Calculated properties

Compound	Space group	Case	Theory	Result
Ba4La3F17	P1	O on F's site, site 1a at 0.06 0.29 0.96	r2SCAN with HSE06 band edges	transition level above valence band (+1/0) 1.50 eV; transition level below conduction band (+1/0) 6.77 eV; transition level above valence band (0/-1) 3.05 eV; transition level below conduction band (0/-1) 5.22 eV
MgMnGe	No. 129	point defect V_Mg×, at the Mg-rich extreme	r²SCAN	defect formation energy 1.67 eV